Computed values

| Formula | System | Method | Remark | Result |
|---|---|---|---|---|
| 3-layer stack of GaS in AbbA BccB AbbA stacking | stacking written from the bottom layer up, anion sites capitalized | rev-vdW-DF2 with spin-orbit coupling | not checked against measurements | E$_{VBM}$ − E$_{vac}$ (top-side vacuum, k at 0.13 of Γ→K) -5.983 eV; layer 1 contribution to the VBM (layers counted from the bottom) 24 %; layer 2 contribution to the VBM (layers counted from the bottom) 52 %; layer 3 contribution to the VBM (layers counted from the bottom) 24 %; E$_{CBM}$ at Γ w.r.t. the vacuum above the top surface -4.141 eV; layer-resolved CBM weight (layer 1, numbered bottom to top) 30 % |
| interstitial H at the Σ3 (111)[1-10] symmetric tilt grain boundary in bcc Mo | one H atom per 0.17 nm² of boundary, pulled along its normal at 0 K with the lateral lattice held, 30-site bicrystal 4.5 Å across at its narrowest with boundaries 14 Å apart | DFT-r2SCAN | not checked against measurements | relative change in theoretical tensile strength from the clean GB -13.8 % |
| [Cu(OH)₂(H₂O)₃] in water | square pyramidal, doublet | B3LYP-D4/C-PCM with no outer waters | - | Cu–O(hydroxide) bond distance 1.900 angstrom; r$_{min}$(Cu–O$_{water}$) 2.128 angstrom; longest Cu–water bond distance 2.382 angstrom |
| amorphous SiO2 with 4.1 OH per nm² | reaction Ru(tmm)(CO)3 → Ru(tmm)(CO)2* + CO (Ru(tmm)(CO)3 = tricarbonyl(trimethylenemethane)ruthenium) at a full inhibitor layer of HCOOH (bound by HCOOH + OH* → CHO2* + H2O; 4.1 per nm²), less one molecule per cell,, 1.45 nm² cell, gas at 10 Pa | transition-state theory on ωB97M-V//r²SCAN+rVV10 | not checked against measurements; one patch of a glass that a learned potential made; the slab has a lower form; with estimated vibrations | log10(k/s⁻¹) from the adsorbed state at 250 °C -4.1 |
| splitting of Ti(HBr)(NH)Br$_2$* into Ti(NH)Br$_2$* + HBr* on the mixed nitrogen/titanium-terminated TiN(100) surface | - | harmonic transition-state theory on r²SCAN+rVV10//rev-vdW-DF2 | the same calculation in rev-vdW-DF2 missed its lab check on barriers; freeing the products takes more than this barrier; a reactant or product has no intact minimum | log₁₀ of the forward rate constant k$_f$ (s⁻¹) at 200 °C 11.4; log₁₀ of the forward rate constant k$_f$ (s⁻¹) at 300 °C 11.6; log₁₀ of the forward rate constant k$_f$ (s⁻¹) at 400 °C 11.8 |
| reaction Ru(chd)* + O* → Ru* + cyclo[CH(O)CH2CH2CHCHCH]* on Ru(10-15) | chd: 1,3-cyclohexadiene | r²SCAN+rVV10//rev-vdW-DF2 | the same calculation in rev-vdW-DF2 missed its lab check; the barrier may be too low, as DFT didn't follow the whole path; the barrier may be far too high, as the path may not begin at the reactant's lowest pose; only an estimate, as no saddle converged | activation energy relative to the separately adsorbed reactants 2.04 eV |
| β-Si$_3$N$_4$(10$\bar{1}$0) with NH$_2$ at 4.5 × 10¹⁴ cm⁻² and NH at 4.5 × 10¹⁴ cm⁻² | reaction NH2* + aniline → NHPh* + NH3 (surface group's replacement), cell area 1.32 nm² | r²SCAN+rVV10 | not checked against measurements | reactant E$_{ad}$ (negative for exothermic adsorption) -0.86 eV; reaction energy with reactants and products at infinite separation -0.05 eV; reaction energy from separated reactants to separated products at the most favorable site found -0.34 eV; relative energy of the adsorbed product state before desorption (separated reactants = 0) -0.42 eV; desorption energy E$_{des}$ of the gaseous product 0.37 eV |
| acetylacetone (enol) adsorbed on bare θ-TaN(0001), ending in Ta | coverage 1.12 × 10¹⁴ cm⁻², molecular state | r²SCAN+rVV10 | the surface is metastable, as it has a lower form | slab deformation energy 0.25 eV; molecular deformation energy on adsorption 5.13 eV; adsorbate-surface interaction energy relative to the deformed fragments -9.69 eV; E$_c$^nl contribution to E$_{ads}$ -0.74 eV |